First-principles data

formula; symmetry; functional; remark; formation energy [eV/atom]
PdPt2La3Mg3; P-62m, No. 189; OFR2; doubtful: it includes the strain energy of another functional's geometry; -0.83